AlOCl [Pmmn] was studied in rVV10, where its highest zone-centre vibration of the computed cell equals 779.6 cm⁻¹. Within HSE, ordered In₂S₀.₅Se₀.₅ [C2/m] (+2% biaxial strain in the (001) plane, other dimensions held) is found to have a lowest optical phonon at the zone centre (negative if imaginary) of 37.71 cm⁻¹. ordered Si₀.₇₅Ge₀.₂₅ [Fm3̄m] was studied in r²SCAN, where its density equals 4.189 g/cm³, its mean distance to the nearest neighbour equals 2.723 Å, its lattice constant a equals 6.289 Å and its mean distance from the Si site to its 8 nearest neighbours equals 2.723 Å. Within HSE, AuPO₄ [I4̄] (on the lattice of AuAsO4) is found to have a mean distance to the nearest neighbour of 1.619 Å and a mean distance from the P site to its 4 nearest neighbours of 1.545 Å. Within MACE-MPA-0 (machine-learned potential), HfNbCSn [P6₃mc] is found to have a bulk modulus of 177 GPa. Within GGA-PBEsol, Ta5NbTe6 [P-62m] is found to have a formation energy of 0.08 eV/atom. Within GGA-PBEsol, NiRu₂ [C2/c] is found to have a density of states within about 0.2 eV of the Fermi level of 1.036 states/eV per atom, a shear modulus (Hill average) of 139.1 GPa, a Young's modulus (Hill average) of 363.1 GPa, a resistivity times mean free path, ρλ (mean over directions) of 9.573 10⁻¹⁶ Ω m², a Poisson's ratio (Hill average) of 0.306 and a longitudinal speed of sound in a polycrystal of 6.530 km/s. Within HSE06@PBE, ordered AlP₀.₅As₀.₂₅Sb₀.₂₅ [Pmm2] is found to have a calculated smallest direct gap of 1.360 eV. Within HSE, MnSr₂O₃ [Immm] (-1% uniaxial strain along [010]) (remark: doubtful: the k-mesh, or the interpolation on it, may be too coarse) is found to have a largest spin moment on one atom of 3.447 μB. CuPtNb [P6̄m2] was studied in r²SCAN, where its lattice constant a equals 4.345 Å, its lattice constant c equals 2.722 Å, its density equals 13.12 g/cm³ and its mean distance to the nearest neighbour equals 2.580 Å. Within EV93, ordered Cd₀.₂₅Hg₀.₂₅Zn₀.₅S [I4̄2m] is found to have a mean electron effective mass of 0.18 m_e. Mn3CuN [P-4m2] was studied in GGA-PBEsol, where its net magnetic moment equals 0.00 μB/atom. Al₄Ru₅Ta [P4/mmm] was studied in GGA-PBEsol, where its lowest optical phonon at the zone centre (negative if imaginary) equals 68.70 cm⁻¹. Within r²SCAN+D3(BJ)-ATM, LaZr2Zn [P4/mmm] is found to have a volume of 22.8 Å³/atom. Within r²SCAN+rVV10, Cu₃Pd [P6₃/mmc] is found to have a density of states within about 0.2 eV of the Fermi level of 0.316 states/eV per atom and an energy relative to the I4/mmm structure of -0.97 meV/atom. Within LDA, InZn₂AgO₄ [I4̄2m] is found to have a volume of 13.2 Å³/atom. Within r²SCAN, Pt₂BaAs [I4̄2d] is found to have a volume of 27.6 Å³/atom. Within GGA-PBEsol, NbZnLaPbO₆ [R3] is found to have a transverse speed of sound in a polycrystal of 2.459 km/s and an elastic Debye temperature of 350.0 K. CoBa₂O₃ [Immm] was studied in CHGNet 0.3.0 (machine-learned potential), where its bulk modulus equals 62 GPa. Within PET-OMat-S (machine-learned potential), CrB-type ScSi [Cmcm] is found to have a volume of 18.2 Å³/atom. LaIrGe₂Sn [I4mm] was studied in HSE, where its volume equals 21.5 Å³/atom. TeSbI [P3m1] was studied in AFQMC, where its cohesive energy equals 2.446 eV/atom. Co2Zn2Ge [P-3m1] (-2.4% uniaxial strain along [11-20]) was studied in HSE (remark: without LO-TO splitting), where its highest zone-center phonon frequency equals 309 cm-1. Within r²SCAN, AuSbS₂ [P1̄] is found to have an elastic Debye temperature of 138.3 K.